Formula & Space group & Theory & Excess enthalpy over a mechanical mixture of P63mc ZrOTe and P63mc ZrOS [meV per atom] \\
\hline
Zr$_4$O$_4$TeS$_3$ & Cm, no. 8 & r2SCAN+D3(BJ) & 25.89 \\